Computed values

According to r2SCAN, TiPt6Sn (P4/mmm) has an elastic constant C33 of 311.9 GPa, an elastic constant C44 of 85.78 GPa, a polycrystalline Poisson's ratio ν (Hill average) of 0.346, a longitudinal sound velocity vl (polycrystalline) of 4.396 km s⁻¹, a S-wave velocity of the polycrystalline material of 2.132 km s⁻¹ and a θD from the mean sound velocity of 284.9 K.
According to SG4, PdPt5 (C2/m) (P = 7.5 GPa) has a mean atomic volume of 14.5 Å3/atom.
At the HSE06 level, CmPt2 (Fd-3m) (P = 3 GPa) shows an electronic density of states near the Fermi level (within about 0.2 eV) of 0.320 states/eV per atom, a spin polarisation of the electronic states near the Fermi level of 26.79 % and a max. atomic spin moment ms of 6.943 Bohr magnetons.
At the PBEsol level, Zr3TiC2In2 (P3m1) shows a lowest ω_opt(Γ) (< 0 if imaginary) of 64.92 1/cm.
According to PBEsol, pyrochlore Lu2V2O7 (P = 6 GPa) has a net magnetization of 0.18 μ_B/atom. Experimentally, Lu2V2O7 (pyrochlore, Fd-3m) at ambient pressure has a saturation moment per atom of 0.169 μB (4.2 K).
At the LDA level, HgSnBi2 (I-42d) shows an electronic density of states near the Fermi level (within about 0.2 eV) of 0.197 states/eV per atom.
According to PBEsol, Pd5Ni (P-62m) has a mean atomic volume of 14.0 Å3/atom.
According to PET-OMat-S (machine-learned potential), ZrMoCN (P3m1) has an elastic constant C44 of 79.80 GPa, a polycrystalline Poisson's ratio ν (Hill average) of 0.300, a longitudinal sound velocity vl (polycrystalline) of 7.404 km s⁻¹, a S-wave velocity of the polycrystalline material of 3.956 km s⁻¹ and a θD from the mean sound velocity of 580.7 K.
According to LDA, FeCoB2 (Amm2) (+1% biaxial strain parallel to (100)) has a net magnetization of 0.23 μ_B/atom.
According to HSE06, ScInGaAlO6 (R3) (remark: doubtful: the cell isn't fully relaxed) has a calculated minimum direct energy gap of 4.491 eV.
According to r2SCAN, wurtzite gallium arsenide (P6_3mc) has an average electron effective mass of 0.05 m₀. As measured, GaAs (phase not stated) has an electron mass of 0.067 m_e (zone centre).
According to HSE06, LaYSn2Sb2O12 (P31m) (+0.75% biaxial strain in the (0001) plane) has a calculated electronic band gap of 3.46 eV.
At the HSE06+D3 level, cadmium selenide (CdSe) (R-3m) shows an elastic constant C33 of 22.92 GPa, an elastic constant C44 of 5.77 GPa and a polycrystalline Poisson's ratio ν (Hill average) of 0.304. In the lab, CdSe (P63mc) shows a Poisson's ratio of 0.37.
According to r2SCAN, MnFe4Pt2Ni (P2/m) (P2/m site ordering) has a mean atomic volume of 13.2 Å3/atom.
At the HSE06+D3(BJ) level, C10H10CuN2S8 (P-1) shows a calculated electronic band gap of 0.00 eV.
At the HISS level, HfV2SnS8 (P2/m) shows a max. atomic spin moment ms of 1.733 Bohr magnetons.